Computed values

According to DFT (r2SCAN), tetragonal GdYO2Cl2 (P4mm) has an electron density of states mass of 38 m_e, an effective density of conduction states at 300 K of 5.8e+21 per cm³, a distance to the next conduction band of its spin of 0.00 eV, a hole mass of 1.9 m_e, a hole density of states mass of 6.3 m_e and an effective density of valence states at 300 K of 3.9e+20 per cm³.
At the DFT (r2SCAN) level, Cu5Al (P-62m) shows a mean Bader charge (Cu) of -0.33 e and a mean Bader charge (Al) of 1.66 e.
At the DFT (r2SCAN) level, tetragonal PtAg2Zn5 (I4/mmm) shows a width of hyperbolic range of 0.00 eV and a mean interband ε2 from 800 to 2500 nm of 33.
According to DFT (r2SCAN), orthorhombic MgCu6Zn6 (Immm) has a shear modulus of 49.9 GPa, a Young's modulus of 131 GPa, a Poisson ratio of 0.31, a density of 7.55 g/cm³, a hydrostatic bulk modulus of 114 GPa and a universal anisotropy index of 0.39.
At the r2SCAN+rVV10 level, C12H14N2O6P2Zn (P-1) shows a mean Bader charge (N) of -1.34 e, a mean Bader charge (H) of 0.17 e, a mean Bader charge (Zn) of 1.41 e, a mean Bader charge (C) of 0.06 e, a mean Bader charge (P) of 3.67 e and a mean Bader charge (O) of -1.51 e.
At the hybrid DFT (HSE06) level, trigonal Rb2U(PO4)2 (P-3) shows a computed band gap of 3.5 eV.
According to r2SCAN+rVV10, trigonal Cs2AgNdI6 (P-3m1) has an electron density of states mass of 1.6 m_e, an effective density of conduction states at 300 K of 5.1e+19 per cm³, a distance to the next conduction band of 0.33 eV, a hole mass of 1.7 m_e, a hole density of states mass of 6.8 m_e and an effective density of valence states at 300 K of 4.4e+20 per cm³.
At the DFT (r2SCAN) level, monoclinic Ni2Pt6Al (C2/m) shows a net moment of 0.3 μB/atom.